Simulation summary

Sr-doped polar orthorhombic (Pca2_1) HfO₂ with Sr on 3.12% of cation sites, compensating vacancies on 1.56% and uncompensated vacancies on 1.56% of the O sites, at zero stress, one Hf₃₁SrO₆₂ SQS realization, spatially uniform switching, roles of polar and spacer layers exchanged | r2SCAN+rVV10 (remark: this method missed its lab check; another path to the same state is lower; real films switch at far lower fields) | intrinsic coercive field from the maximum slope of the switching path, forward 16.7 MV/cm | intrinsic coercive field for backward switching, from the steepest slope of the energy path 14.4 MV/cm
wurtzite ZnO [P63mc], S on O's site next to a vacancy of O, charge 0, Cs symmetry, local vibrational mode: the 3rd highest of 3, in a phonon gap | r²SCAN | fractional contribution of the defect's sulfur atom to the kinetic energy of the mode 0.67 | fraction of the mode's kinetic energy on a Zn atom 2.26 Å from the defect's S atom 0.07 | fraction of the mode's kinetic energy on a Zn atom 2.25 Å from the defect's S atom 0.07 | fraction of the mode's kinetic energy on a Zn atom 2.24 Å from the defect's S atom 0.06 | angle between the c axis and the displacement of the defect S atom 40 °
In solute at the (20-21)[1-210] symmetrical tilt grain boundary in hcp Ru, one solute per 0.72 nm² of boundary area | r²SCAN (remark: this method missed its lab check) | ΔE_seg for the most stable segregation site, bulk Ru substitutional reference (negative = attractive) -1.14 eV
gas-phase ligand exchange Al(CH3CH(CH3)O)(CH3)2 + GeH4 → AlH(CH3CH(CH3)O)(CH3) + GeH3CH3 | transition-state theory with Eckart tunneling on ωB97M-V//ωB97X-D3(BJ) (remark: not checked against measurements) | log10 of the ratio of reaction rate to collision rate at 100 °C in the high-pressure limit -24.3 | log10 of the ratio of reaction rate to collision rate at 200 °C in the high-pressure limit -20.3 | log10 of the ratio of reaction rate to collision rate at 300 °C in the high-pressure limit -17.7 | log10 of the ratio of reaction rate to collision rate at 400 °C in the high-pressure limit -15.9
RuCp2 adsorbed on bare β-Si3N4(0001), molecular adsorption, coverage 0.67 nm⁻² | r2SCAN+rVV10 (remark: partly dissociated, with a bond stretched by over 18%; the surface is metastable, as it has a lower form) | net charge of the adsorbed species by Bader partitioning 0.11 e | VL shift upon adsorption -1.40 eV
polar orthorhombic (Pca21) Hf₀.₅Zr₀.₅O₂ with Ho on 12.5% of the cation sites and compensating vacancies on 3.12% of the O sites, 0 GPa, one Hf₁₄Zr₁₄Ho₄O₆₂ quasirandom supercell, spatially uniform +P to −P switching, cross-plane oxygen motion through Pbcm | r2SCAN+rVV10 | mean anion travel with respect to the cation sublattice 0.773 Å | path-averaged dynamical charge of the anion -2.01 e
the reaction IrF6* → IrF5* + F* on Al/Ir-terminated IrAl(110) precovered with 3.9 Al per nm², 1.02 nm² cell | rev-vdW-DF2 (remark: this method missed its lab check on clean surfaces' barriers; only an estimate, as no saddle converged; the top lies below the separated reactants or products) | apparent activation energy relative to the gas-phase reactant -7.83 eV
diamond-cubic Ge [Fd-3m], P on Ge's site next to a vacancy of Ge, net spin 1 μB at charge -2 and 0 μB at charge -3 | HSE06 (remark: less sure for a partly filled level; such values missed their lab check) | free-to-bound emission linewidth at 0 K (electron capture in charge state -2) 0.07 eV | 0 K emission peak width (FWHM) for capture of a VBM hole by the -3 charge state 0.06 eV